Computed values

Compound & Space group & System & Theory & Result \\
\hline
In$_2$PSb & P3m1 & - & GGA-PBEsol & formation energy -0.07 eV per atom \\
Al$_2$AsP & R3m & biaxially strained by +0.5% in the (11$\bar{2}$0) plane & PBE0 & computed band gap 2.63 eV \\
Ti2ZnSn & Pmmm & - & PET-OMat-S (machine-learned potential) & shear modulus (Hill average) 51.87 GPa; Young's modulus (Hill average) 133.2 GPa; Poisson's ratio (Hill average) 0.285; longitudinal speed of sound in a polycrystal 5.091 km/s; transverse speed of sound in a polycrystal 2.793 km/s; elastic Debye temperature 357.3 K \\
Rh$_2$CuSe$_4$ & Fd$\bar{3}$m & at p = 15 GPa & r²SCAN & density of states within about 0.4 eV of the Fermi level 0.398 states/eV per atom \\